DFT results

the barium zinc silicide BaZnSi (space group P4/nmm, tetragonal) was studied in DFT (PBE), where its calculated band gap Eg equals 0.00 eV.

TlMgGaS4 (space group I-4) was studied in r2SCAN+rVV10, where its calculated band gap Eg equals 2.01 eV.

RbCdCl3 (space group Pnma) was studied in HSE06 hybrid DFT, where its calculated band gap Eg equals 5.12 eV.

Within HSE06 with spin-orbit coupling, Pb2MgWO6 (space group Fm-3m) is found to have a calculated band gap Eg of 3.42 eV.

Within HSE06 hybrid DFT, LiZnGa₉TeO₁₈ (space group P3, trigonal) is found to have a calculated band gap Eg of 3.71 eV.

Within r2SCAN meta-GGA, C15 ZrNi₂ is found to have a calculated band gap Eg of 0.00 eV.

Within GW (G0W0 from r2SCAN), Na2Y(CO3)2(OH) (space group C2/c) is found to have a calculated band gap Eg of 8.47 eV.

Within DD-RSH-CAM with spin-orbit coupling, hexagonal zinc monosulfide is found to have a calculated band gap Eg of 4.12 eV. In experiments on it, the band gap is 3.91 eV (2H, 2 K, gap at Gamma).

the potassium cadmium phosphide KCd₄P₃ (space group R3̄m, rhombohedral) was studied in HSE06 hybrid DFT, where its calculated band gap Eg equals 0.62 eV.

Within HSE06 hybrid DFT, NaTaO2 (space group P63/mmc) is found to have a calculated band gap Eg of 2.35 eV.

Within r2SCAN+rVV10, Zr₂TeO₆ (space group C2/c, monoclinic) is found to have a calculated band gap Eg of 2.13 eV.

CuAl₃P₂Se₂ (space group P4̄m2, tetragonal) was studied in HSE06 hybrid DFT, where its calculated band gap Eg equals 1.89 eV.